Calculated properties

Q: What does HSE06 ΔSCF on r2SCAN geometries give for an O atom (neighbours Zn at 2.02 Å (which has 5 O), Zn at 2.05 Å (5 O), In at 2.23 Å (5 O), In at 2.31 Å (6 O); 2.51 Å from the defect) at an O vacancy with one H 2.0 Å away (charge -1; as H on metal; the missing O was bonded to 3 In and 1 Zn; the metals nearest to the vacant site are Zn at 1.5 Å, In at 2.0 Å, In at 2.3 Å, In at 2.8 Å and In at 3.0 Å) in amorphous InZnO_x (In/Zn = 1/1) (remark: not checked against measurements; a learned potential made the glass; it may ionize in a larger cell; metals trap two of the electrons, and in HSE06 such forms are almost never as stable as charge +1; without the cell's charged background, about 0.2 eV higher per unit of positive charge)?
A: The O 1s core-level shift (CLS) from the mean O binding energy in the pristine film is -1.11 eV.

Q: What does ωB97M-V//ωB97X-D3(BJ) give for an intermediate in the gas-phase ligand-exchange reaction In(C2H5)2F + Zn(C2H5)2 → In(C2H5)3 + Zn(C2H5)F (S = 0, new bonds formed and old bonds not yet broken) (remark: not checked against measurements)?
A: The enthalpy at 298 K with respect to the infinitely separated reactants is -79.9 kJ/mol.

Task: estimate the HISS result for Ti on Hf's site next to interstitial H in monoclinic HfO2 [P21/c] (net spin 0 μB at charge -1 and 1 μB at charge -2, in a metastable form at charge -1) (remark: one charge is never the lowest (negative U); the pair isn't bound at some charges; the host also self-traps holes; such values missed their lab check).
Answer: FWHM at 0 K of the luminescence from hole capture by a centre of charge -2 0.58 eV

Task: estimate the TASK on r2SCAN geometries result for bulk SnO2 (P42/mnm) in which Se substitutes for 3.12 mol% of the O (dopant density 1.7×10²¹ cm⁻³) (neutral dopant array, unrelaxed cell (undoped r2SCAN lattice), site symmetry m, SOC off) (remark: not checked against measurements; another form is close in energy, and other methods may prefer it).
Answer: calculated centroid of the Se p-derived gap state above the VBM 0.82 eV, calculated low-energy edge of the Se p gap level, E − EV 0.78 eV, calculated upper bound of the Se p-derived gap state, referenced to the valence band edge 0.85 eV, Se p gap-state occupancy 100 % and Se character of the Se p-like in-gap state 46 %

Task: estimate the HSE06 on r2SCAN geometries result for an O atom (neighbours Ga at 1.81 Å (which has 4 O), Ga at 1.85 Å (3 O), Zn at 1.99 Å (4 O); 3.6 Å from the defect) at an O vacancy holding one H (charge 0; as H on metal; the missing O was bonded to 2 Ga and 1 Zn; nearest metals Ga at 1.7 Å, Ga at 1.9 Å, Zn at 2.0 Å, Zn at 3.1 Å and Ga at 3.3 Å) in amorphous GaZnO_x (Ga/Zn = 2/1) (remark: a learned potential made the glass; it may ionize in a larger cell; this form is never the stable one in HSE06).
Answer: integrated s spin density within the atom's PAW sphere 0.012 electrons and p-projected spin density integrated over the atomic PAW sphere 0.036 electrons

Task: estimate the HSE06 result for Al_Ga near the a-Al2O3/a-InGaZnO4 interface (at a depth of 2.2 Å in amorphous InGaZnO4 from interface 1, 5-fold coordinated by O) (remark: one site in one model; a metastable level; includes a wider rearrangement of the stack; involves a charge at which the stack's own anions bond to each other; this method missed its lab check; includes rebonding).
Answer: 1D configuration coordinate offset ΔQ, charge states +2/+1 12.3 amu^½ Å

Q: What does HSE06-D3(BJ)//r2SCAN+rVV10 give for the reaction O-H* + InCp → O-In* + CpH (first ligand exchange) on hydroxylated wurtzite ZnO(0001) with 5.6×10¹⁴ cm⁻² bridging OH groups (lateral cell area of 1.08 nm²) (remark: not checked against measurements; the polar slab has an unscreened field)?
A: The E(separated products) − E(separated reactants) is -0.02 eV, the energy of the adsorbed products relative to the separated reactants, before desorption is -0.53 eV and the energy required to desorb the gaseous product is 0.51 eV.

Task: estimate the transition-state theory on r2SCAN+rVV10 with PBEsol's prefactor result for a single cobalt adatom at an A-type step, with its square microfacet, on Zr(0001) (remark: this method missed its lab check on barriers; functionals disagree on its spin; the slab's magnetism may be an artefact).
Answer: rate constant k(25 °C) per path for terrace hops 4.6e+08 s⁻¹, rate constant k(100 °C) per path for terrace hops 2.7e+09 s⁻¹, rate constant k(250 °C) per path for terrace hops 2.1e+10 s⁻¹ and rate constant k(400 °C) per path for terrace hops 6.5e+10 s⁻¹

Q: What does ωB97M-V/C-PCM//B3LYP-D4 give for the aqueous cleavage of the Si-Si bond of SiH2-SiH2 in the ring SiH2(SiH2)4 (a cluster model of amorphous silicon) by water (pure water, 3 explicit water molecules added, direct reaction, no adduct formed) (remark: this method missed its lab check)?
A: The reactant-complex free energy at 25 °C, referenced to the free reactants is 23.8 kJ/mol, the relative Gibbs energy of transition state 1 with respect to the separated reactants, Si-O bond forming, Si-Si bond breaking and 2 H transfers, at 25 °C is 128.0 kJ/mol, the free energy at 25 °C of the bond-cleaved intermediate with a new group on the centre, relative to the isolated reactants is 113.6 kJ/mol, the ΔG‡ of TS2 (2 H transfers) measured from the separated reactants at 25 °C is 113.9 kJ/mol and the ΔG of the product complex vs. separated reactants (25 °C) is -50.2 kJ/mol.

Q: What does r2SCAN give for a Si dangling bond (backed by two Si and one O) with added NH2 near the interface of HfO2/SiO2 on Si(001) (in the silicon layer, 0.5 Å away from interface 4 with SiO2, bottom (001) face) (remark: one site in one model; its depth differs with its charge; this method missed its lab check)?
A: The N-H bond length, charge state 0 is 1.009 Å, the N-H stretch harmonic vibrational frequency in the 0 charge state is 3594 cm-1, the anharmonic nitrogen-hydrogen stretching wavenumber, charge 0 is 3451 cm-1, the harmonic N-D bond-stretching wavenumber, charge state q = 0 is 2626 cm-1 and the N-D stretch frequency including anharmonicity, defect charge 0 is 2549 cm-1.

Q: What does r2SCAN+rVV10 give for zinc blende AlN with Mg on 37.5% of the cation sites and W on 12.5% of the cation sites (stress-free, one quasi-random Al24Mg18W6N48 cell) (remark: not checked against measurements)?
A: The a is 4.541 Å.

Q: What does transition-state theory on HSE06-D3(BJ)//r2SCAN+rVV10 give for the etch step (*O)SiF3 + HF(g) + H2O(g) → *OH + H2O(g) + SiF4(g) (HF breaking the last Si-O back bond, with H2O as the proton's relay; once the site has reacted with 1 HF) on amorphous SiO2 with 4.1 F per nm² (at the Si that starts bonded to F at 1.56, F at 1.57, F at 1.57 and O at 1.61 Å, whose 1.61 Å bond breaks, 1.45 nm² cell) (remark: r2SCAN+rVV10 missed its lab check on barriers; one patch of a glass that a learned potential made; one site of one small amorphous model; the products lie above the transition state; the saddle may be that of another motion; the surface is metastable, as it has a lower form)?
A: The log10(k/s⁻¹) for barrier crossing from the adsorbed state at 25 °C is 2.1, the log10(k/s⁻¹) for barrier crossing from the adsorbed state at 250 °C is 6.0 and the log10(k/s⁻¹) for barrier crossing from the adsorbed state at 600 °C is 8.0.

Q: What does PBEsol + non-self-consistent spin-orbit coupling on rescaled r2SCAN geometries give for a freestanding (111) thin film (t = 0.39 nm) of TaC [Fm-3m] (3-layer slab, Ta-terminated on both sides)?
A: The DOS at EF is 0.803 states/(eV atom).

Q: What does r2SCAN + T-matrix and Boltzmann transport give for La on Al's site in AlSb [F-43m] (neutral, La relaxed off the site, like an interstitial beside a vacancy, 1e20 defects/cm³) (remark: this method missed its lab check; rough, as an atom is too loosely held to be harmonic)?
A: The mean phonon-defect scattering rate at 0.5 THz (force-constant perturbation only) is 0.26 ns⁻¹, the mean phonon-defect scattering rate at 1 THz (force-constant perturbation only) is 10 ns⁻¹, the mean phonon-defect scattering rate at 1.5 THz (force-constant perturbation only) is 140 ns⁻¹, the mean phonon-defect scattering rate at 2 THz (force-constant perturbation only) is 87 ns⁻¹ and the mean phonon-defect scattering rate at 3 THz (force-constant perturbation only) is 71 ns⁻¹.

Task: estimate the RPBE//rev-vdW-DF2 result for SiH2CH3/TaSi2(10-12) (Si termination, N(CH3)2 precoverage 3.9 nm⁻²) (lateral cell area: 1.53 nm²) (remark: the same calculation in rev-vdW-DF2 missed its lab check on clean surfaces; the surface itself rearranges).
Answer: formation energy w.r.t. CH4(g) + SiH4(g) + H2(g) 0.58 eV and weakening of adsorption relative to the clean surface (positive if weaker) 0.62 eV

Q: What does r2SCAN give for an O vacancy near the interface of orthorhombic Hf0.5Zr0.5O2(100) on amorphous Al2O3 (5.1 Å into the amorphous Al2O3 from interface 1, at a site bonded to 3 Al) (remark: one site in one model; a nearby site is lower; a lower state of another sort isn't counted; a lower structure may be missing; the same calculation in HSE06 missed its lab check)?
A: The effective correlation energy U_eff at charge state +1 is -0.36 eV.

Q: What does r2SCAN+rVV10 give for the ligand transfer F* + Ga(CH3)3 → CH3* + GaF(CH3)2, which hands CH3 to a top In atom (originally bonded to 6 F) on InF3(01-12) (1.17 nm² cell) (remark: a ligand has nearly transferred in the adsorbed state; the saddle may be that of another motion)?
A: The difference in zero-point energy between the transition state and the adsorbed state (TS minus adsorbed) is -0.04 eV.

Q: What does LDA give for an NbOI2-type monolayer of TaOBrI (Br and I on alternate bridges, with the metals paired across Br) (relaxed from a polar start) (remark: not checked against measurements; it has no polar well)?
A: The VB edge position relative to E_vac on the upper side is -5.446 eV and the EC − E_vac,top is -4.661 eV.

Task: estimate the result of a mean-field microkinetic model on rev-vdW-DF2 (worse than guessing on published processes) for thermal ALD of Mo on Mo(110) from MoOCl3, then HCOOH (doses: 10 Pa for 2 s then 100 Pa for 10 s, with 5 s purges) (remark: this model missed its lab check; saturation is unsure, as dense layers rebuild the surface; no growth of Mo; that may be false, as this functional puts deposition too far uphill).
Answer: net Mo loading per cycle at T = 400 °C 0.029 atoms/nm²

Q: What does HISS give for an O vacancy holding one H in amorphous In-Zn oxide (In:Zn = 1:5) (remark: a learned potential made the glass; not checked against measurements; leaves out levels buried in the valence band; some of its traps are shallow in r2SCAN, and may ionise in a larger cell)?
A: The σ_sites of the occupied KS defect level, charge -1 is 0.51 eV.

Task: estimate the r2SCAN+rVV10 result for the reaction MoCl4* → MoCl3* + Cl* (further dissociation; following MoCl5 → MoCl4* + Cl*; the grafted Mo is bonded to three Rh of the surface) on Rh(111) surface, no adsorbates or surface termination groups (lateral cell area of 0.99 nm²) (remark: not checked against measurements; r2SCAN+rVV10's magnetism here may be an artefact).
Answer: reaction energy 0.26 eV and ΔE_rxn, product at the best site found -0.09 eV

Task: estimate the HISS + transition-state theory with r2SCAN prefactors result for H_i in a-In-Ge-O (In:Ge = 5:1) (model 2 (155 atoms/cell)) (remark: a learned potential made the glass; the activation energy is too high, to judge by measurements on In-Ga-Zn oxides; corrected for the glass's own relaxation).
Answer: log₁₀(D / cm² s⁻¹) in charge state +1 at 100 °C -20.9, log₁₀(D / cm² s⁻¹) in charge state +1 at 200 °C -16.9, log₁₀(D / cm² s⁻¹) in charge state +1 at 300 °C -14.3 and log₁₀(D / cm² s⁻¹) in charge state +1 at 400 °C -12.5

Task: estimate the ωB97M-V/SMD//B3LYP-D4 result for water-induced Si–O bond scission in aqueous Si(OH)2F-OSiH3 (a molecular model of SiO2) (1 additional explicit water molecule(s), neat water, associative pathway) (remark: this method missed its lab check).
Answer: reactant-complex free energy at 25 °C, referenced to the free reactants 8.4 kJ/mol, activation free energy from the separated reactants to the first transition state (Si–O bond formation) at 25 °C 37.9 kJ/mol, G_rel of the 1st intermediate (adduct, T = 25 °C, referenced to separated reactants) 36.7 kJ/mol, ΔG‡ of TS2 (2 H transfers) measured from the separated reactants at 25 °C 80.7 kJ/mol and ΔG of the product complex vs. separated reactants (25 °C) 26.2 kJ/mol

Task: estimate the r2SCAN on HSE06 geometries result for Nb on Zr's site next to Y on Zr's site in monoclinic ZrO2 [P21/c] (charge +1, spin 1/2, about C1 symmetry, nucleus: Y with 7 O at 2.18 to 2.36 Å, part of the defect, 2.36 Å from the atom with the most spin) (remark: the isotropic part lacks core polarization).
Answer: ⁸⁹Y isotropic hyperfine coupling constant 3.35 MHz and ⁸⁹Y uniaxial hyperfine constant (A∥ − a_iso)/2 0.13 MHz